[PBE0-D3(BJ)/SMD//B3LYP-D4] the aqueous cleavage of the Si-C bond of Si(OH)3-CH2SiH3 (a cluster model of SiC or SiCO) by HF, 1 further explicit water, etchant at 1 mol/L, an alternative to the lowest path found, direct path with no adduct (remark: this method missed its lab check): Gibbs free energy barrier at 25 °C (largest rise from the reactants or any preceding minimum) = 177.3 kJ/mol
[ωB97M-V/SMD//B3LYP-D4] aqueous reaction Si(CH₃)(OH)₂-OSiH₃ + H2O (Si–O cleavage, low-k organosilicate cluster model), 3 additional explicit water molecules, pure water, associative mechanism (remark: this method missed its lab check): Gibbs free energy barrier at 25 °C (largest rise from the reactants or any preceding minimum) = 108.6 kJ/mol, decadic logarithm of the Eyring–Polanyi rate per bond in s⁻¹ at 25 °C in neat water = -6.2